Calculated properties

With r²SCAN+rVV10 shifted to the HSE06 gap, we obtain for C$_{7}$H$_{10}$N$_{2}$ (P2$_{1}$/c) a direct absorption onset at α = 1 μm⁻¹ of 4.40 eV, a computed absorption onset relative to the band gap of 0.10 eV, a direct absorption onset at α = 10 μm⁻¹ of 4.42 eV, a direct optical absorption coefficient α at λ = 589 nm of 0.00 per μm and an ideal PCE at 0.5 μm absorber thickness (direct transitions only) of 0.0 %.